DFT results

- Ni-Au-In compound Ni₂AuIn (space group #123): LDA (remark: doubtful) mean density of states in a window of roughly ±0.2 eV centred on E_F 0.337 states/eV per atom, Fermi velocity averaged over the Fermi surface 3.441 10⁵ m/s
- platinum indium fluoride PtInF₆ (space group #12): r²SCAN (remark: doubtful: it includes the strain energy of another functional's geometry) E_f -1.93 eV per atom
- strontium calcium oxide SrCa₃O₄ (space group #221), +2% biaxial strain in the (001) plane: r²SCAN+D3(BJ)-ATM theoretical bandgap 3.73 eV
- Cd₂Sn₂S₃Se (space group #8), on the lattice of Pb2Sn2S3Se: LDA theoretical bandgap 0.65 eV
- Sc-Ni-Al compound ScNiAl₂ (space group #63): r²SCAN bulk elastic modulus 113 GPa
- sodium strontium thallium chloride NaSrTlCl₆ (space group #149): MACE-MPA-0 (machine-learned potential) Hill-averaged shear modulus G_H 4.52 GPa, E_VRH 12.28 GPa, elastic tensor component C11 26.06 GPa, elastic tensor component C12 13.07 GPa, elastic tensor component C13 7.92 GPa, elastic tensor component C33 20.73 GPa
- strontium tin sulfide SrSnS₂ (space group #166): LDA hole effective mass (harmonic mean over directions) 0.288 m0
- sodium yttrium indium oxide Na₂YInO₄ (space group #10), on the lattice of Na2YBiO4: r²SCAN+D3(BJ) (remark: without LO-TO splitting) highest Γ-point phonon frequency 487 cm-1
- SrHfO3 (space group Imma): PET-OMat-S (machine-learned potential) cell volume per atom 13.9 Å³ per atom
- cobalt nickel sulfide CoNi₃S₄ (space group #215): r²SCAN+rVV10 net spin moment 0.17 Bohr magnetons per atom
- Pt₄Si₃Ge (space group #6): HSE06 cell volume per atom 15.3 Å³ per atom
- Ir-Rh-Pt compound IrRhPt₁₀ (space group #12), +4.5% biaxial strain in the (001) plane: PBEsol cell volume per atom 15.2 Å³ per atom